Crystal	Symmetry	Theory	Bulk modulus [GPa]
hexagonal GaCoO3	P6_3/mmc	MACE-MPA-0 (machine-learned potential)	151
monoclinic V2ZnCaO7	C2	hybrid DFT (HSE06)	91
CaGdPTe	R3m	DFT (PBEsol)	58
orthorhombic ZnHgMg2SeTe3	Pmm2	PET-OMat-S (machine-learned potential)	37